Simulation summary

At the level of a mean-field microkinetic model on rev-vdW-DF2 (worse than guessing on published processes), the Ni(Me-amd)2 + HCOOH thermal ALD process for Ni on Ni(111) (doses: 10 Pa for 2 s then 100 Pa for 10 s, with 5 s purges, Me-amd: N,N'-dimethylacetamidinate) (remark: this model missed its lab check; may miss an oxide, with no Hubbard U; the model has no sink for the precursor's carbon, so any that stays limits growth; the precursor may go on decomposing, so the real window may end far lower; the film may be impure) shows an onset temperature of the ALD window in a scan from 50 to 400 °C of 375 °C.
At the level of a mean-field microkinetic model on optB88-vdW//rev-vdW-DF2 (worse than guessing on published processes), thermal ALD Ir on Ir(211), pulse sequence Ir(CH2CHCH2)(CO)3 → O3 → H2 (doses: 10 Pa for 2 s then 100 Pa for 10 s then 100 Pa for 10 s, with 5 s purges) (remark: this model missed its lab check; every site acts as a step edge in the model; the precursor already loosens a ligand as it lands; the model has no sink for the precursor's carbon, so any that stays limits growth; near this end, growth that counts as self-limited may still rise with the dose) shows an onset temperature of the ALD window in a scan from 50 to 400 °C of 75 °C.
At the level of a mean-field microkinetic model on optB88-vdW//rev-vdW-DF2 (worse than guessing on published processes), thermal (plasma-free) ALD of W on W(110), W(CH3)6 + O3 chemistry (doses: 10 Pa for 2 s then 100 Pa for 10 s, with 5 s purges) (remark: this model missed its lab check; the growth of metal is probably false, as such processes give oxides; the model has no sink for the precursor's carbon, so any that stays limits growth; saturation is unsure, as dense layers rebuild the surface) shows an onset temperature of the ALD window in a scan from 50 to 400 °C of 250 °C.
According to a mean-field microkinetic model on optB88-vdW//rev-vdW-DF2 (worse than guessing on published processes), thermal (plasma-free) ALD of Pt on Pt(111), PtF6 + N2H4 chemistry (doses: 10 Pa for 2 s then 100 Pa for 10 s, with 5 s purges) (remark: this model missed its lab check) has an onset temperature of the ALD window in a scan from 50 to 400 °C of 50 °C and an ALD window upper limit (scan range 50–400 °C) of 175 °C.
According to a mean-field microkinetic model on rev-vdW-DF2 (worse than guessing on published processes), thermal ALD TiSi2 from TiI4 + Si3H8 (in that order) on Si/Ti-terminated C54-TiSi2(131), a < b < c convention (doses: 10 Pa for 2 s then 100 Pa for 10 s, with 5 s purges) (remark: this model missed its lab check; some by-products' volatility is assumed; rests on which adsorbates are assumed to crowd each other; by-products leave only because the model's crowding weakens their binding; near this end, growth may be false, as it's under a layer whose volatility is assumed) has an onset temperature of the ALD window in a scan from 50 to 400 °C of 325 °C.
At the level of a mean-field microkinetic model on r2SCAN+rVV10//rev-vdW-DF2 (worse than guessing on published processes), thermal ALD of Co films on the (0001) surface of Co with Co(EtCp)2 as precursor and H2O2 as coreactant (doses: 10 Pa for 2 s then 100 Pa for 10 s, with 5 s purges) (remark: this model missed its lab check; the model has no sink for the precursor's carbon, so any that stays limits growth; saturation is unsure, as dense layers rebuild the surface) shows an onset temperature of the ALD window in a scan from 50 to 400 °C of 350 °C.